DFT results

Formula, Space group, System, experiment, Functional, Remark, Result
In2Ga2AsBi3, Imm2, at 0.5 GPa, -, TPSS, -, density of states within about 0.2 eV of the Fermi energy 0.508 states/eV per atom
WMo2, P-3m1, "+3.6% biaxial strain in the (0001) plane, other dimensions held", -, DFT-PBEsol, -, density of states within about 0.2 eV of the Fermi energy 0.596 states/eV per atom; average band velocity magnitude at E_F 6.913 10⁵ m/s; strain-induced change in total energy 74.72 meV per atom; average in-plane stress (σ_xx + σ_yy)/2 (tensile > 0) 20.23 GPa
zinc blende ZnS, -, "-2.4% strain along [110], no Poisson relaxation", "unstrained ZnS (zincblende, F-43m): band gap 3.8 eV (direct)", HSE06@PBE, -, computed minimum direct band gap 3.159 eV
CSi₇, Pm, -, -, DFT-PBE, -, ΔE_f 0.1 eV atom⁻¹
LaGe₃, Pm-3m, -, -, DFT-PBEsol, -, volume 21 Å³/atom
Sr₃Zr₃In₂C₂, P-4m2, -, -, PET-OMat-S (machine-learned potential), -, lowest q = 0 optical phonon frequency ν_opt (minus sign if imaginary) -306.8 cm⁻¹
K2CuPCl6, Fm-3m, -, -, rev-vdW-DF2, -, lowest q = 0 optical phonon frequency ν_opt (minus sign if imaginary) -41.37 cm⁻¹
Fe₂Co₃Ag₃, P4mm, under uniaxial strain of +2.4% in the [100] direction, -, AM05, -, magnetic moment 1.3 Bohr magnetons per atom
Au₃TaS₂Te₂, Cmm2, -, -, DFT-PBE, doubtful: it includes the strain energy of another functional's geometry, ΔE_f -0.3 eV atom⁻¹
ordered Sn₀.₄Si₀.₆C, R3m, -, -, DFT (LDA), -, density of states within about 0.2 eV of the Fermi energy 0.143 states/eV per atom
NaLaHf₂O₆, P4/mmm, -, -, MACE-MPA-0 (machine-learned potential), without LO-TO splitting, highest phonon wavenumber at q = 0 (without LO–TO splitting) 789 cm⁻¹
CuGaAl, Pmmm, -, -, PET-OMAD-S (machine-learned potential), -, volume 16 Å³/atom